With r2SCAN+D3(BJ), we obtain for MgSnO2 (space group P4mm) a CBM effective mass of 0.50 m0.
Calculations on ordered Ta0.5Nb0.5VO5 (space group Pm) with r2SCAN yield a CBM effective mass of 2.48 m0.
Calculations on ordered KCl0.5Br0.5 (space group R-3m) (-0.5% (0001) biaxial strain) with PBEsol yield a CBM effective mass of 0.40 m0.
With PBEsol, we obtain for ordered In0.5Ga0.5AlO3 (space group R3) (ε_[11-20] = +3%, uniaxial) a CBM effective mass of 0.28 m0.
Calculations on ZrO2 (space group P42/nmc) (-1.2% (110) biaxial strain) with revPBE yield a CBM effective mass of 0.81 m0.
Calculations on TiSiO4 (space group P321) with LDA yield a CBM effective mass of 3.27 m0.
Calculations on ordered Cd0.4Mg0.6Se0.4Te0.6 (space group Cm) with revPBE yield a CBM effective mass of 0.15 m0.
With GLLB-SC, we obtain for BaAg2SnS4 (space group I222) a CBM effective mass of 0.35 m0.